orthorhombic Cs<sub>3</sub>Na<sub>2</sub>SnP<sub>3</sub> (space group Cmce) was studied in r2SCAN+rVV10, where its G equals 13.0 GPa, its Young's modulus equals 32.8 GPa, its Poisson's ratio σ equals 0.26, its density ρ equals 3.91 g cm⁻³, its bulk modulus under hydrostatic loading equals 23.0 GPa and its A<sub>U</sub> equals 0.62.
LaNiRhIn2 (space group P4/nmm) was studied in DFT-r2SCAN, where its G equals 20.7 GPa, its Young's modulus equals 57.9 GPa, its Poisson's ratio σ equals 0.40, its density ρ equals 8.32 g cm⁻³, its bulk modulus under hydrostatic loading equals 96.6 GPa and its A<sub>U</sub> equals 1.1.
LiNbO3-type FeScO<sub>3</sub> (space group R3c) was studied in r2SCAN+U, where its G equals 85.5 GPa, its Young's modulus equals 224 GPa, its Poisson's ratio σ equals 0.31, its density ρ equals 4.54 g cm⁻³, its bulk modulus under hydrostatic loading equals 193 GPa and its A<sub>U</sub> equals 0.12.
Within r2SCAN+U+rVV10, rhombohedral CdMnBr<sub>4</sub> (space group R-3m) is found to have a G of 10.9 GPa, a Young's modulus of 28.0 GPa, a Poisson's ratio σ of 0.28, a density ρ of 4.84 g cm⁻³, a bulk modulus under hydrostatic loading of 19.5 GPa and an A<sub>U</sub> of 2.1.
orthorhombic MgPd<sub>4</sub>Au (space group Cmmm) was studied in DFT-r2SCAN, where its G equals 51.4 GPa, its Young's modulus equals 139 GPa, its Poisson's ratio σ equals 0.35, its density ρ equals 11.6 g cm⁻³, its bulk modulus under hydrostatic loading equals 154 GPa and its A<sub>U</sub> equals 1.4.
tetragonal Mn<sub>3</sub>Zn (space group P4/mmm) was studied in DFT-r2SCAN, where its G equals 55.4 GPa, its Young's modulus equals 137 GPa, its Poisson's ratio σ equals 0.24, its density ρ equals 6.59 g cm⁻³, its bulk modulus under hydrostatic loading equals 86.3 GPa and its A<sub>U</sub> equals 2.6.
Within r2SCAN+U, maricite-type AgMnVO<sub>4</sub> is found to have a G of 35.0 GPa, a Young's modulus of 94.5 GPa, a Poisson's ratio σ of 0.35, a density ρ of 5.26 g cm⁻³, a bulk modulus under hydrostatic loading of 103 GPa and an A<sub>U</sub> of 0.16.
tetragonal SrCoSn<sub>3</sub> (space group I4mm) was studied in DFT-r2SCAN, where its G equals 28.9 GPa, its Young's modulus equals 76.0 GPa, its Poisson's ratio σ equals 0.31, its density ρ equals 6.89 g cm⁻³, its bulk modulus under hydrostatic loading equals 67.5 GPa and its A<sub>U</sub> equals 0.13.
KAl(SeO4)2 (space group P-3) was studied in DFT-r2SCAN, where its G equals 25.9 GPa, its Young's modulus equals 59.4 GPa, its Poisson's ratio σ equals 0.15, its density ρ equals 3.44 g cm⁻³, its bulk modulus under hydrostatic loading equals 22.9 GPa and its A<sub>U</sub> equals 2.2.
rhombohedral Nb<sub>3</sub>V<sub>3</sub>Rh<sub>2</sub> (space group R32) was studied in DFT-r2SCAN, where its G equals 98.2 GPa, its Young's modulus equals 256 GPa, its Poisson's ratio σ equals 0.31, its density ρ equals 8.67 g cm⁻³, its bulk modulus under hydrostatic loading equals 220 GPa and its A<sub>U</sub> equals 0.42.
Within DFT-r2SCAN, Nb<sub>4</sub>SiC<sub>3</sub> MAX phase is found to have a G of 136 GPa, a Young's modulus of 345 GPa, a Poisson's ratio σ of 0.27, a density ρ of 7.19 g cm⁻³, a bulk modulus under hydrostatic loading of 252 GPa and an A<sub>U</sub> of 0.62.
orthorhombic Ca<sub>2</sub>LaRh<sub>2</sub> (space group Immm) was studied in DFT-r2SCAN, where its G equals 19.6 GPa, its Young's modulus equals 52.3 GPa, its Poisson's ratio σ equals 0.33, its density ρ equals 5.69 g cm⁻³, its bulk modulus under hydrostatic loading equals 44.0 GPa and its A<sub>U</sub> equals 1.5.
Within DFT-r2SCAN, BaMg2Ga2 (space group I4/mmm) is found to have a G of 31.7 GPa, a Young's modulus of 75.7 GPa, a Poisson's ratio σ of 0.19, a density ρ of 4.19 g cm⁻³, a bulk modulus under hydrostatic loading of 41.3 GPa and an A<sub>U</sub> of 0.21.
Within r2SCAN+rVV10, rhombohedral Ti<sub>2</sub>Se<sub>2</sub>S (space group R-3m) is found to have a G of 32.3 GPa, a Young's modulus of 80.2 GPa, a Poisson's ratio σ of 0.24, a density ρ of 4.96 g cm⁻³, a bulk modulus under hydrostatic loading of 45.3 GPa and an A<sub>U</sub> of 2.5.
Within DFT-r2SCAN, monoclinic barium hexahydroxostannate (BaSn(OH)<sub>6</sub>) (space group P2<sub>1</sub>/c) is found to have a G of 22.5 GPa, a Young's modulus of 57.7 GPa, a Poisson's ratio σ of 0.28, a density ρ of 4.10 g cm⁻³, a bulk modulus under hydrostatic loading of 43.7 GPa and an A<sub>U</sub> of 0.32.
Within r2SCAN+U, W(PO4)F (space group C2/c) is found to have a G of 22.6 GPa, a Young's modulus of 60.6 GPa, a Poisson's ratio σ of 0.34, a density ρ of 5.24 g cm⁻³, a bulk modulus under hydrostatic loading of 60.7 GPa and an A<sub>U</sub> of 9.3.
orthorhombic CdPt<sub>3</sub>O<sub>6</sub> (space group Cmmm) was studied in DFT-r2SCAN, where its G equals 77.1 GPa, its Young's modulus equals 207 GPa, its Poisson's ratio σ equals 0.34, its density ρ equals 11.2 g cm⁻³, its bulk modulus under hydrostatic loading equals 218 GPa and its A<sub>U</sub> equals 0.83.
trigonal TaMnGaC (space group P-3m1) was studied in DFT-r2SCAN, where its G equals 112 GPa, its Young's modulus equals 278 GPa, its Poisson's ratio σ equals 0.24, its density ρ equals 10.3 g cm⁻³, its bulk modulus under hydrostatic loading equals 178 GPa and its A<sub>U</sub> equals 0.12.
Within r2SCAN+rVV10, monoclinic cesium hexachloroantimonate (CsSbCl<sub>6</sub>) (space group C2/c) is found to have a G of 7.8 GPa, a Young's modulus of 19.7 GPa, a Poisson's ratio σ of 0.26, a density ρ of 3.36 g cm⁻³, a bulk modulus under hydrostatic loading of 13.7 GPa and an A<sub>U</sub> of 0.34.
Within DFT-r2SCAN, orthorhombic CaCu<sub>2</sub>In<sub>5</sub> (space group Immm) is found to have a G of 29.0 GPa, a Young's modulus of 75.0 GPa, a Poisson's ratio σ of 0.29, a density ρ of 6.90 g cm⁻³, a bulk modulus under hydrostatic loading of 59.8 GPa and an A<sub>U</sub> of 0.21.
Within DFT-r2SCAN, ScTiIr2 (space group P4/mmm) is found to have a G of 91.3 GPa, a Young's modulus of 238 GPa, a Poisson's ratio σ of 0.30, a density ρ of 12.5 g cm⁻³, a bulk modulus under hydrostatic loading of 200 GPa and an A<sub>U</sub> of 0.23.
monoclinic C<sub>6</sub>H<sub>4</sub>N<sub>2</sub>O<sub>7</sub> (space group P2<sub>1</sub>) was studied in r2SCAN+rVV10, where its G equals 9.7 GPa, its Young's modulus equals 25.2 GPa, its Poisson's ratio σ equals 0.30, its density ρ equals 2.05 g cm⁻³, its bulk modulus under hydrostatic loading equals 20.0 GPa and its A<sub>U</sub> equals 4.3.
Within DFT-r2SCAN, AgAu14Al (space group P4/mmm) is found to have a G of 16.5 GPa, a Young's modulus of 47.8 GPa, a Poisson's ratio σ of 0.45, a density ρ of 17.3 g cm⁻³, a bulk modulus under hydrostatic loading of 151 GPa and an A<sub>U</sub> of 1.4.
trigonal MgZrPd<sub>2</sub>Al<sub>2</sub> (space group P-3m1) was studied in DFT-r2SCAN, where its G equals 48.0 GPa, its Young's modulus equals 127 GPa, its Poisson's ratio σ equals 0.32, its density ρ equals 6.27 g cm⁻³, its bulk modulus under hydrostatic loading equals 116 GPa and its A<sub>U</sub> equals 0.36.